r²SCAN predicts that Na<sub>6</sub>ZnO<sub>4</sub> [P6<sub>3</sub>mc] has a formation energy from the elements of -1.5 eV atom⁻¹.